DFT results

K₃Ho₃PaS₈ in R3̄m, No. 166 by r2SCAN+rVV10 shifted to the HSE06 gap -> n(E ⊥ c) at 589 nm 2.31, index of refraction along c at a wavelength of 589 nm 2.07
sodium orthoniobate (Na₃NbO₄) in P2/c, No. 13 by r2SCAN shifted to the HSE06 gap -> index of refraction for b-polarized light (589 nm) 1.88, refractive index for 589 nm light polarised at an angle of 5° to the a-axis 1.89, n(589 nm) nearly ⊥ ab 1.93
CaCdCoF₆ in P3̄1c, No. 163 by r2SCAN+U shifted to the HSE06 gap -> n(E ⊥ c) at 589 nm 1.54, index of refraction along c at a wavelength of 589 nm 1.50
C₃H₁₀HgI₃N in P2₁/c, No. 14 by r2SCAN+rVV10 shifted to the HSE06 gap -> refractive index n for 589 nm light polarised at 22° to the c axis 1.92, refractive index for 589 nm light polarised at an angle of 24° to the a-axis 2.02, index of refraction for b-polarized light (589 nm) 2.13